We ran r²SCAN ΔSCF on a Ga atom (with a share of the trapped electrons; neighbours O at 1.87, 1.91 and 1.97 Å; nearest metal Ga at 2.40 Å; 1.56 Å from the defect) at an O vacancy holding one H (charge -1; as H on metal; the missing O was bonded to 3 Ga; nearest metals Ga at 1.6 Å, Ga at 1.7 Å, Ga at 2.1 Å, Ga at 3.2 Å and Ga at 3.6 Å) in amorphous GaZnO_x (Ga/Zn = 5/1) (remark: not checked against measurements; a learned potential made the glass; metals trap two of the electrons; without the cell's charged background, about 0.2 eV higher per unit of positive charge) and found that its Ga 2p core-level shift (CLS) from the mean Ga binding energy in the pristine film is -0.25 eV.
We ran LAK ΔSCF on r²SCAN geometries on a Ga atom (with a share of the trapped electrons; neighbours O at 1.90, 1.92 and 1.92 Å; nearest metal Ga at 3.08 Å; 1.56 Å from the defect) at an O vacancy with one H 2.6 Å away (charge -1; as H on metal; the missing O was bonded to 2 In and 1 Ga; the metals nearest to the vacant site are Ga at 1.6 Å, In at 1.9 Å, In at 2.0 Å, Ga at 3.6 Å and In at 3.7 Å) in amorphous InGaO_x (In/Ga = 1/1) (remark: not checked against measurements; a learned potential made the glass; metals trap two of the electrons, and in HSE06 such forms are almost never as stable as charge +1; without the cell's charged background, about 0.2 eV higher per unit of positive charge) and found that its Ga 2p core-level shift (CLS) from the mean Ga binding energy in the pristine film is -0.72 eV.